Computed values

Q: What does r²SCAN give for Ni3In2S2 (space group R-3m)?
A: The excess of the states just below the Fermi level over those just above is 9.2 % and the density of states on the side that has fewer is 0.39 per eV per atom.

Task: estimate the r²SCAN result for Ta4NiGa (space group P4/nbm).
Answer: excess of the states just below the Fermi level over those just above 30.8 % and density of states on the side that has fewer 0.46 per eV per atom